m-hafnium oxide, complex formed by a F-for-O substitution and a H interstitial, charge -2, at a 4-fold site of O, C1 symmetry, local vibrational mode: the highest of 3
functional: PBEsol at r2SCAN's lattice
harmonic wavenumber ν̃: 1690 cm-1

low-cristobalite SiO2(101) (single-silanol coverage: 4.9 nm⁻²), band of the symmetric C-H stretch of CH3 bonded to C (6 modes per cell) at the reacting site after the step O-H* + Mo(NtBu)2(NMe2)2 → O-Mo(NtBu)2(NMe2)* + HNMe2, in-plane cell area of 1.6 nm²
functional: PBEsol
remark: such values missed their lab check in r2SCAN+rVV10; the product may have lower forms
intensity-weighted band center in the harmonic approximation: 2951 cm-1